Simulation summary

AmCs3O6Sb2 (space group P-3m1, no. 164) | r²SCAN | calculated band gap: 0.59 eV
As2O12S3 (space group P21/c, no. 14) | HSE06 | calculated band gap: 6.49 eV
Sr3Rh2O6 (space group R-3c) | HSE06 | calculated band gap: 2.54 eV
C12H12Cl2N2Zn (space group P21/m, no. 11) | HSE06 | calculated band gap: 3.75 eV